First-principles data

InSn4 [Immm]
functional: DFT (r2SCAN)
unscreened plasma energy of free electrons: 9.58 eV
least unscreened plasma energy over polarisations: 8.61 eV
lowest plasmon: 12.78 eV
plasmonic quality −ε1/ε2 at 633 nm: 1.2
sunlight absorbed by an opaque piece: 13 %
daylight through a 10 nm film: 10 %

Sc3AgGa5 [P-62m, hexagonal]
functional: DFT (r2SCAN)
elastic constant (C11): 142 GPa
elastic constant (C12): 72.3 GPa
elastic constant (C13): 62.5 GPa
elastic constant (C33): 162 GPa
elastic constant (C44): 76.8 GPa